{"compound": "rhombohedral Sr2AsCl", "space_group": "#166", "system": "(11-20) facet, 8.9 Å thick film", "method": "r2SCAN", "valence band maximum below the vacuum level [eV]": 3.61}
{"compound": "BiF3", "space_group": "P-3c1", "system": "(0001) surface, 10.7 Å film", "method": "HSE06", "valence band maximum below the vacuum level [eV]": 9.19}
{"compound": "BaCaCdSb2", "space_group": "Cmc21", "system": "(100) surface, 9.4 Å film", "method": "PBEsol", "valence band maximum below the vacuum level [eV]": 3.81}
{"compound": "orthorhombic LiMgInO3", "space_group": "#44", "system": "(010) facet, 8.6 Å thick film", "method": "HSEsol", "valence band maximum below the vacuum level [eV]": 6.32}
{"compound": "orthorhombic Sr2GeO4", "space_group": "#70", "system": "(010) facet, 7.8 Å thick film", "method": "OFR2", "valence band maximum below the vacuum level [eV]": 5.18}
{"compound": "ScOCl", "system": "I substituting for Cl in a sheet, 1 in 8", "method": "HSE06", "remark": "doubtful", "valence band maximum below the vacuum level [eV]": 7.84}
{"compound": "orthorhombic VOF", "space_group": "#62", "system": "(001) facet, 10.3 Å thick film", "method": "r2SCAN", "valence band maximum below the vacuum level [eV]": 5.43}
{"compound": "InSbSe", "system": "Pb substituting for Sb (site 2 of 2) in a sheet, 1 in 12", "method": "r2SCAN+rVV10", "remark": "doubtful", "valence band maximum below the vacuum level [eV]": 5.17}
{"compound": "CuTa2O6", "space_group": "P-1", "system": "(001) surface, 17.8 Å film", "method": "r2SCAN", "remark": "not the ground state", "valence band maximum below the vacuum level [eV]": 5.36}
{"compound": "Ge2STe", "space_group": "P21/m", "system": "(110) surface, 6.6 Å film", "method": "PBEsol", "valence band maximum below the vacuum level [eV]": 5.06}
{"compound": "rutile-type CaCl2", "system": "(101) facet, 6.9 Å thick film", "method": "mBEEF", "valence band maximum below the vacuum level [eV]": 7.93}
{"compound": "monoclinic ordered PtS1.5Se0.5", "space_group": "#8", "system": "atomically thin sheet, thickness of 2 layers", "method": "optB88-vdW", "remark": "doubtful", "valence band maximum below the vacuum level [eV]": 6.08}
{"compound": "In2SeS", "space_group": "Pmn21", "system": "(110) surface, 7.6 Å film", "method": "PBEsol", "valence band maximum below the vacuum level [eV]": 5.60}
{"compound": "Mn2NiO8", "system": "Tc substituting for Mn in a sheet, 1 in 6", "method": "HSE06", "valence band maximum below the vacuum level [eV]": 9.40}
{"compound": "Bi4Sb2SeTe8", "system": "atomically thin sheet", "method": "PBEsol", "valence band maximum below the vacuum level [eV]": 5.15}
{"compound": "FeGeOS", "space_group": "P212121", "system": "(010) surface, 3.6 Å film", "method": "LDA", "valence band maximum below the vacuum level [eV]": 4.58}